Computed values

formula & space group & method & reflectance at 450 nm [%] & reflectance at 550 nm [%] & reflectance at 633 nm [%] & reflectance at 650 nm [%] \\
\hline
La2RuZn & P21/m & r²SCAN & 60 & 59 & 58 & 58 \\